DFT results

C15 ThRu2 by r²SCAN → theoretical density 12.94 g cm⁻³, formation energy with respect to competing phases 59 meV atom⁻¹, atomisation energy per atom 6.48 eV per atom, DOS(EF) 1.06 per eV per atom
NaYMgWO6 (space group P21, #4) by r²SCAN → theoretical density 6.05 g cm⁻³, formation energy with respect to competing phases -14 meV atom⁻¹, atomisation energy per atom 6.11 eV per atom
TaCo2B (space group P21/c, #14) by r²SCAN → theoretical density 12.04 g cm⁻³, formation energy with respect to competing phases 27 meV atom⁻¹, atomisation energy per atom 6.33 eV per atom, DOS(EF) 0.34 per eV per atom
CaAl2O4 (space group P21/m, #11) by r²SCAN → theoretical density 3.48 g cm⁻³, formation energy with respect to competing phases 13 meV atom⁻¹, atomisation energy per atom 6.26 eV per atom [experiment: CaAl2O4 (P21/c): density = 2.98 g/cm³ (printed as relative density)]
Cu2SiSe3 (space group Cc, #9) by r²SCAN+rVV10 → theoretical density 5.32 g cm⁻³, formation energy with respect to competing phases 17 meV atom⁻¹, atomisation energy per atom 3.88 eV per atom [experiment: density = 5.237 g/cm³ (β, monoclinic, X-ray density)]
ZrMoN2 (space group P63/mmc, #194) by r²SCAN → theoretical density 8.20 g cm⁻³, formation energy with respect to competing phases 343 meV atom⁻¹, atomisation energy per atom 6.16 eV per atom, DOS(EF) 0.26 per eV per atom
Fe4AlSn (space group F-43m) by r²SCAN → theoretical density 7.20 g cm⁻³, formation energy with respect to competing phases 191 meV atom⁻¹, atomisation energy per atom 4.19 eV per atom, DOS(EF) 0.53 per eV per atom
SrSc2F8 (space group I-42m) by r²SCAN → theoretical density 3.50 g cm⁻³, formation energy with respect to competing phases 38 meV atom⁻¹, atomisation energy per atom 5.76 eV per atom
TiVCu (space group P4/nmm, #129) by r²SCAN → theoretical density 6.42 g cm⁻³, formation energy with respect to competing phases -1 meV atom⁻¹, atomisation energy per atom 4.51 eV per atom, DOS(EF) 0.82 per eV per atom
Mn3Pd7 (space group I4/mmm) by r²SCAN → theoretical density 10.19 g cm⁻³, formation energy with respect to competing phases 13 meV atom⁻¹, atomisation energy per atom 4.24 eV per atom, DOS(EF) 0.72 per eV per atom
wurtzite GaAs by r²SCAN → theoretical density 5.28 g cm⁻³, formation energy with respect to competing phases 11 meV atom⁻¹, atomisation energy per atom 3.30 eV per atom [experiment: GaAs (F-43m): cohesive energy = 3.17 eV per atom (enthalpy of atomisation); GaAs (zincblende, F-43m): density = 5.317 g/cm³ (300 K)]
HfWN2 (space group Pnma, #62) by r²SCAN → theoretical density 14.89 g cm⁻³, formation energy with respect to competing phases 147 meV atom⁻¹, atomisation energy per atom 7.13 eV per atom, DOS(EF) 0.26 per eV per atom
CaPbTi2O6 (space group Pmn21, #31) by r²SCAN → theoretical density 6.19 g cm⁻³, formation energy with respect to competing phases 34 meV atom⁻¹, atomisation energy per atom 6.09 eV per atom
Ba2CuOsO6 (space group I4/mmm, #139) by r²SCAN → theoretical density 7.78 g cm⁻³, formation energy with respect to competing phases 13 meV atom⁻¹, atomisation energy per atom 5.23 eV per atom, DOS(EF) 0.60 per eV per atom
MgW2O6 (space group Pmn21, #31) by r²SCAN+U → theoretical density 7.78 g cm⁻³, formation energy with respect to competing phases 133 meV atom⁻¹
Mg2FeH6 (space group Fm-3m, #225) by r²SCAN → theoretical density 2.86 g cm⁻³, formation energy with respect to competing phases -132 meV atom⁻¹, atomisation energy per atom 2.78 eV per atom [experiment: density = 2.72 g/cm³]